First-principles data

C8H16N2O8S2 [No. 2], at 4.5 GPa
functional: r2SCAN+D3(BJ)
remark: doubtful
hole conductivity effective mass (directional harmonic mean): 5.839 m0

aluminum titanium oxide (Al2Ti2O7) [No. 15]
functional: mBEEF
remark: doubtful
hole conductivity effective mass (directional harmonic mean): 2.997 m0

thortveitite-type lutetium pyrosilicate, +1.12% shear strain between [001] and [010]
functional: DFT (PBEsol)
hole conductivity effective mass (directional harmonic mean): 2.723 m0
total energy per atom referenced to zero strain: 0.360 meV/atom
shearing stress (τ): 0.823 GPa

C8H10N2 [P21/c]
functional: r2SCAN+rVV10
hole conductivity effective mass (directional harmonic mean): 1.551 m0